Simulation summary

We ran GW (G₀W₀@LDA) on NaBiTe<sub>2</sub> (space group P3m1, no. 156) and found that its calculated band gap is 1.32 eV.
We ran MACE-MPA-0 (machine-learned potential) on orthorhombic palladium monogermanide and found that its formation energy is -0.46 eV per atom.
We ran Stillinger-Weber (force field) on HgZnS2 (space group P3m1) and found that its average volume per atom is 22.3 Å^3/atom.
We ran WC on Pb2FeSe2Te (space group P3m1) and found that its near-Fermi-level density of states (DOS, window half-width ≈ 0.4 eV) is 0.680 states/eV per atom, its spin polarization near the Fermi level is -68.92 % and its maximum spin magnetic moment on a single atom is 3.385 μB.